| crystal | system | theory | remark | result |
|---|---|---|---|---|
| Sn(NMe2)4 adsorbed on GaN(0001), with OH on three in four of the top Ga atoms and H2O on the rest | molecularly adsorbed at 0.95 per nm² | r²SCAN+rVV10 | not checked against measurements; the slab has an unscreened polarization field; the surface is metastable, as it has a lower form | adsorption energy (negative if bound) -1.01 eV |
| Mo((CH3)3CN)2Cl2 adsorbed on Mo(110) precovered with 2.3 (CH3)3CN per nm² | slab cell with a surface area of 1.75 nm² | RPBE//rev-vdW-DF2 | the same calculation in rev-vdW-DF2 missed its lab check on clean surfaces; it may split as it lands | adsorption energy (negative if bound) 1.66 eV |
| CF2 on AlN(0001) with 75% of top Al sites capped by OH and 25% by H2O | molecularly adsorbed at 1.00 per nm² | rev-vdW-DF2//r²SCAN+rVV10 | not checked against measurements; the slab has an unscreened polarization field; the surface is metastable, as it has a lower form; at best metastable, as a reacted form is lower in r2SCAN+rVV10 | adsorption energy (negative if bound) -0.37 eV |
| CH4 adsorbate on the clean (10-10) surface of ruthenium | molecularly adsorbed at 1.09 per nm² | rev-vdW-DF2 | the same calculation in r2SCAN+rVV10 missed its lab check | adsorption energy (negative if bound) -0.25 eV |
| Co(acac)3 adsorbed on Si-terminated CoSi2(111) precovered with 4.0 Si per nm² | 1.49 nm² cell, acac: acetylacetonate | RPBE//rev-vdW-DF2 | the same calculation in rev-vdW-DF2 missed its lab check on clean surfaces | adsorption energy (negative if bound) 0.53 eV; change in adsorption energy from the clean surface (positive if weaker) -1.01 eV |
| H2 on N-precovered (13.9 nm⁻²) Al-terminated γ-TiAl(110) | slab cell with a surface area of 1.37 nm² | RPBE//rev-vdW-DF2 | the same calculation in rev-vdW-DF2 missed its lab check on clean surfaces; the surface itself rearranges; the layer rearranges into a lower form than its reference; an adsorbed state may be short-lived; the layer has a lower arrangement that the search missed; may include a further rebuilding of the surface | adsorption energy (negative if bound) -0.04 eV; change in adsorption energy from the clean surface (positive if weaker) -0.04 eV |
| CH3CH2OH on Rh(111) precovered with C5HF6O2 (hfac) at 1.3 per nm² | 1.57 nm² cell, hfac: hexafluoroacetylacetonate | r²SCAN+rVV10//rev-vdW-DF2 | the same calculation in rev-vdW-DF2 missed its lab check on clean surfaces; the slab's lower magnetic state isn't used | adsorption energy (negative if bound) -1.44 eV |
| Mo(CO)6 adsorbate on a bare m-HfO2(001) slab | molecularly adsorbed at 0.95 per nm² | r²SCAN+rVV10 | not checked against measurements; the surface is metastable, as it has a lower form; a bond of the surface opens | adsorption energy (negative if bound) -2.29 eV |
| CuCl on the Al/Cu-terminated (101) facet of the θ phase of CuAl2 | - | r²SCAN+rVV10//rev-vdW-DF2 | the same calculation in rev-vdW-DF2 missed its lab check | adsorption energy (negative if bound) -4.01 eV; formation energy (against Cu(s), HCl(g) and H2(g)) -1.54 eV |